Calculated properties

PBE gives Ge5N8Si (Pm) (+2% uniaxial strain parallel to [001]) a strain energy per atom of 3.354 meV atom⁻¹ and a stress along the uniaxial loading direction (positive for tension) of 4.488 GPa.

PET-MAD-S 1.6 (machine-learned potential) predicts that NbO6Sr2Ti (P4/mmm) (+1.5% strain along [100], no Poisson relaxation) has a strain energy per atom of 2.956 meV atom⁻¹ and a stress along the uniaxial loading direction (positive for tension) of 4.893 GPa.

MACE-MPA-0 (machine-learned potential) predicts that AgCa2Co (P4/mmm) ((001) in-plane biaxial strain of +2%) has a strain energy per atom of 3.120 meV atom⁻¹ and a mean in-plane stress (negative in compression) of 1.040 GPa.

r2SCAN predicts that Al4CdO7 (C2/c) (+1.2% uniaxial strain parallel to [100]) has a strain energy per atom of 0.666 meV atom⁻¹ and a stress along the uniaxial loading direction (positive for tension) of 1.610 GPa.

Tersoff (force field) predicts that orthorhombic tridymite (silica) (C2221) (-2.4% uniaxial strain parallel to [100]) has a strain energy per atom of 1.991 meV atom⁻¹ and a stress along the uniaxial loading direction (positive for tension) of -1.669 GPa.

MACE-MPA-0+D3(BJ) (machine-learned potential) gives HfSe4Sn (P-3m1) ((0001) in-plane biaxial strain of +0.8%) a strain energy per atom of 1.266 meV atom⁻¹ and a mean in-plane stress (negative in compression) of 0.981 GPa.

PET-OMAD-S (machine-learned potential) gives Ag2CuSn (Pmm2) ((001) in-plane biaxial strain of -1.6%) a strain energy per atom of 2.946 meV atom⁻¹ and a mean in-plane stress (negative in compression) of -1.733 GPa.

r2SCAN gives rhombohedral perovskite lanthanum aluminate (+2.25% uniaxial strain parallel to [11-20]) a strain energy per atom of 4.930 meV atom⁻¹ and a stress along the uniaxial loading direction (positive for tension) of 6.721 GPa.

optB88-vdW gives Ge3Si3N8 (P-6) (+0.5% biaxial strain in the (0001) plane) a strain energy per atom of 0.893 meV atom⁻¹ and a mean in-plane stress (negative in compression) of 2.328 GPa.

PBE gives wurtzite zinc oxide (P63mc) (+2.4% strain along [0001], no Poisson relaxation) a strain energy per atom of 4.109 meV atom⁻¹ and a stress along the uniaxial loading direction (positive for tension) of 4.737 GPa.

PET-MAD-S 1.6 (machine-learned potential) gives wurtzite GeSi (P63mc) (-2% uniaxial strain parallel to [1-100]) a strain energy per atom of 3.693 meV atom⁻¹ and a stress along the uniaxial loading direction (positive for tension) of -2.724 GPa.

SevenNet-l3i5 (machine-learned potential) gives Mo3N4Ta3 (P4mm) (applied [110]–[001] shear of +6.75%) a strain energy per atom of 15.02 meV atom⁻¹ and a shear stress of 6.485 GPa.

PBEsol predicts that wolframite-type scandium tantalate (P2/c) ((100) in-plane biaxial strain of +1.6%) has a strain energy per atom of 3.692 meV atom⁻¹ and a mean in-plane stress (negative in compression) of 3.491 GPa.

PBEsol predicts that BiO6Sr2Ta (R-3) ((0001) in-plane biaxial strain of +3%) has a strain energy per atom of 21.76 meV atom⁻¹ and a mean in-plane stress (negative in compression) of 7.867 GPa.

SevenNet-l3i5 (machine-learned potential) gives Ag2Co2MgMn (P21/m) (-0.75% uniaxial strain parallel to [001]) a strain energy per atom of 0.327 meV atom⁻¹ and a stress along the uniaxial loading direction (positive for tension) of -0.884 GPa.

PBE gives Ge2Si3 (R3m) ((0001) in-plane biaxial strain of -2.4%) a strain energy per atom of 15.35 meV atom⁻¹ and a mean in-plane stress (negative in compression) of -4.947 GPa.

PET-MAD-S 1.6 (machine-learned potential) predicts that sodium nitrate (R32) (applied [1-100]–[0001] shear of +6.75%) has a strain energy per atom of 1.064 meV atom⁻¹ and a shear stress of 0.468 GPa.

MACE-MPA-0 (machine-learned potential) gives Sr3ZrTi2O9 (P4/mmm) (-1% biaxial strain in the (110) plane) a strain energy per atom of 2.732 meV atom⁻¹ and a mean in-plane stress (negative in compression) of -3.390 GPa.

Stillinger-Weber (force field) predicts that HgSeTeZn (R3m) (-3% equibiaxial strain in (10-10), other strain components zero) has a strain energy per atom of 20.88 meV atom⁻¹ and a mean in-plane stress (negative in compression) of -4.234 GPa.

r2SCAN predicts that AlInN4ScY (Cm) (+2.4% strain along [001], no Poisson relaxation) has a strain energy per atom of 5.058 meV atom⁻¹ and a stress along the uniaxial loading direction (positive for tension) of 5.794 GPa.

MACE-MPA-0 (machine-learned potential) gives Sr2MgReO6 (Fm-3m) (+2.4% shear strain between [001] and [110]) a strain energy per atom of 1.583 meV atom⁻¹ and a shear stress of 1.653 GPa.

PET-OMat-S (machine-learned potential) gives a nanosheet of Se3TeW2 (uniaxial ΔL/L_0 = +1.5% along the in-plane direction orthogonal to a shortest lattice vector) a strain energy per atom of 2.163 meV atom⁻¹ and a 2D uniaxial stress σ (positive in tension) of 1.408 N/m.

PET-OMAD-S (machine-learned potential) gives LuCuSn (P63mc) (+1.6% biaxial strain in the (10-10) plane) a strain energy per atom of 4.250 meV atom⁻¹ and a mean in-plane stress (negative in compression) of 2.077 GPa.

PET-OMAD-S (machine-learned potential) gives AgCl5Li4 (R-3m) (+2% uniaxial strain parallel to [11-20]) a strain energy per atom of 0.887 meV atom⁻¹ and a stress along the uniaxial loading direction (positive for tension) of 0.847 GPa.